{"formula": "amorphous InGaZnO4 of low density (5.53 g/cm³)", "case": "O atom (bonded to 2 In, 1 Ga and 1 Zn; 3.77 Å from the defect) at interstitial H (charge +1; as a hydroxyl; nearest metals Zn at 2.5 Å, Zn at 2.5 Å, In at 2.8 Å, Zn at 3.4 Å and In at 3.5 Å)", "xc": "HSE06 on r²SCAN geometries", "remark": "such values missed their lab check; a learned potential made the glass", "¹⁷O quadrupolar coupling constant C_Q [MHz]": 3.36}